Calculated properties

crystal & case & functional & remark & result \\
\hline
bare cubic TaN(100), distorted & reaction Hf(NMe2)4 → C8H23HfN4* + H* (by C-H scission, on the surface's metal atoms; Hf(NMe2)4 = tetrakis(dimethylamido)hafnium) at a full inhibitor layer of aniline (bound by aniline → C6H6N* + ½ H2; 3.9 per nm²), 1.54 nm² cell & optB88-vdW//r2SCAN+rVV10 & not checked against measurements; a product has no bond to the surface, and might desorb; its electronic state is in doubt; the ideal slab's distortion is peculiar to this cell & reaction energy (from the separated reactants to the adsorbed products) -0.44 eV \\
hexagonal La$_{2}$O$_{3}$(0001) surface with a hydroxyl density of 10.0 OH/nm² & reaction Ru(EtCp)2 → Ru(EtCp)* + EtCp* (Ru(EtCp)2 = bis(ethylcyclopentadienyl)ruthenium), A = 1.20 nm², P = 10 Pa & transition-state theory on rev-vdW-DF2//r2SCAN+rVV10 & this method missed its lab check on sticking probabilities; crowded by its periodic images; the saddle covers only part of the step; the slab has a lower form; the surface has many forms, and lower ones may exist; with estimated vibrations & log10 of the rate constant of the reaction from the adsorbed state in s⁻¹ (250 °C) -14.4 \\
clean Ru(0001) & reaction C6H17N2Si* → CH2* + C5H15N2Si* at a full inhibitor layer of bis(dimethylamino)dimethylsilane (bound by SiMe2(NMe2)2 → SiC6H17N2* + ½ H2; 1.9 per nm²), simulation cell cross-section 1.57 nm² & RPBE//r2SCAN+rVV10 & r2SCAN+rVV10 missed its lab check on layers' densities and losses; the products may lie far above their lowest places & reaction energy (to the adsorbed products) -0.09 eV \\
clean W(110) & reaction C5H15N2Si* → CH3* + C4H12N2Si* at a full inhibitor layer of tris(dimethylamino)(methyl)silane (bound by SiMe(NMe2)3 → SiC5H15N2* + C2H6N*; 1.3 per nm²), simulation cell cross-section 1.48 nm² & r2SCAN+rVV10 & this method missed its lab check on layers' densities and losses; the products may lie far above their lowest places & reaction energy (to the adsorbed products) 1.14 eV \\